DFT results

| formula | symmetry | system | method | molecular H₂ adsorption energy (DFT, r2SCAN) [eV] |
|---|---|---|---|---|
| YPdSi3 | I4mm | (100) surface | r²SCAN | -0.20 |